[DFT (r2SCAN)] SrAu2ZnSn (I-4m2), (100) surface, 11.0 Å film: N(E) within ~0.2 eV of E_F = 0.443 states/eV per atom